compound & symmetry & case & functional & remark & heat of formation [eV atom⁻¹] \\
\hline
cubic perovskite CaNbO$_{3}$ & Pm$\bar{3}$m & - & vdW-DF-cx & doubtful: it includes the strain energy of another functional's geometry & -3.0 \\
NaLiTi2S4 & P2/m & 1 + 1 superlattice & r2SCAN+rVV10 & - & -1.7 \\